r2SCAN + harmonic transition-state theory predicts that Ge_2O≡Ge dangling bond near the Ge(001)/GeO2 interface (0.9 Å into the Ge from interface 1, total charge 0, reaction: Ge-F + H2O → Ge-OH + HF) (remark: one path at one site in one model; only H's modes are counted, with one too many at the saddle; no tunnelling; not checked against measurements) has a forward H/D kinetic isotope effect at 125 °C of 2.0, a forward H/D kinetic isotope effect at 400 °C of 1.5, a factor by which the reverse reaction is faster with hydrogen than with deuterium at 125 °C of 1.6 and a factor by which the reverse reaction is faster with hydrogen than with deuterium at 400 °C of 1.3.

r2SCAN + harmonic transition-state theory gives V_O near the SiO2/Si0.75Ge0.25(001) interface, Si0.75Ge0.25 strained to Si (5.7 Å into the amorphous SiO2 from interface 1, total charge 0, reaction: Si-Si + HF → Si-F + H-Si) (remark: one path at one site in one model; the reactants have a lower arrangement; only H's modes are counted; no tunnelling; not checked against measurements) a forward H/D kinetic isotope effect at 125 °C of 4.0 and a forward H/D kinetic isotope effect at 400 °C of 2.4.

r2SCAN + harmonic transition-state theory predicts that an O vacancy near the interface of SiO2 on the polar faces of 4H-SiC (3.1 Å into the amorphous SiO2 from interface 1, the Si face, (0001), of 4H-SiC against SiO2, total charge +1, reaction: Si-H-Si → Si-Si + H on a nearby anion) (remark: one path at one site in one model; only H's modes are counted; no tunnelling; not checked against measurements) has a forward H/D kinetic isotope effect at 125 °C of 1.8, a forward H/D kinetic isotope effect at 400 °C of 1.6, a factor by which the reverse reaction is faster with hydrogen than with deuterium at 125 °C of 3.1 and a factor by which the reverse reaction is faster with hydrogen than with deuterium at 400 °C of 2.1.